Computed values

Crystal & Space group & System & Functional & Remark & Result \\
\hline
monoclinic hafnium oxide & P2$_1$/c, no. 14 & Cu$_{Hf}$, most stable configuration of each charge state & r²SCAN & not checked against measurements & relaxation volume (charge -3, Fermi level at the valence band top) 10.0 Å³; relaxation volume (charge -3, Fermi level at the conduction band bottom) 7.4 Å³; slope of the formation energy with tensile biaxial strain in the (001) plane (charge -3, Fermi level at the valence band top) -197 meV/%; slope of the formation energy with tensile strain under uniaxial stress along [100] (charge -3, Fermi level at the valence band top) -162 meV/% \\
3C-silicon carbide & - & Al$_{Si}$, most stable configuration of each charge state & HSE06 & not checked against measurements & relaxation volume (charge -1, Fermi level at the valence band top) 3.8 Å³; relaxation volume (charge -1, Fermi level at the conduction band bottom) 4.2 Å³; slope of the formation energy with tensile biaxial strain in the (001) plane (charge -1, Fermi level at the valence band top) -74 meV/%; slope of the formation energy with tensile strain under uniaxial stress along [110] (charge -1, Fermi level at the valence band top) -39 meV/% \\
diamond cubic Si & Fd-3m & Pd on Si's site, in its lowest form at each charge & DD-r2SCAN & the spin is unsure & relaxation volume (charge -1, Fermi level at the valence band top) -2.0 Å³; relaxation volume (charge -1, Fermi level at the conduction band bottom) 0.8 Å³; slope of the formation energy with tensile biaxial strain in the (001) plane (charge -1, Fermi level at the valence band top, minimum over orientations) -108 meV/%; slope of the formation energy with tensile biaxial strain in the (001) plane (charge -1, Fermi level at the valence band top, maximum over orientations) 77 meV/%; slope of the formation energy with tensile strain under uniaxial stress along [110] (charge -1, Fermi level at the valence band top, minimum over orientations) -101 meV/%; slope of the formation energy with tensile strain under uniaxial stress along [110] (charge -1, Fermi level at the valence band top, maximum over orientations) 36 meV/% \\
α-alumina & R$\bar{3}$c, no. 167 & Ag$_{i}$, in the most stable geometry along its diffusion pathway & r²SCAN & a rival form or path lies close; not checked against measurements & relaxation volume (charge +2, Fermi level at the valence band top) 22.1 Å³; relaxation volume (charge +2, Fermi level at the conduction band bottom) 38.0 Å³ \\
wurtzite AlN & P63mc & interstitial vanadium (V, which isn't a vacancy), in the lowest form on its migration path & r²SCAN & depends on the cell's size; a rival form or path lies close; not checked against measurements & relaxation volume (charge +2, Fermi level at the valence band top) 10.9 Å³; relaxation volume (charge +2, Fermi level at the conduction band bottom) 24.4 Å³ \\
β-Ga2O3 & C2/m & interstitial F, in the lowest form on its migration path & r²SCAN & not checked against measurements & relaxation volume (charge -1, Fermi level at the valence band top) 10.1 Å³; relaxation volume (charge -1, Fermi level at the conduction band bottom) 2.9 Å³ \\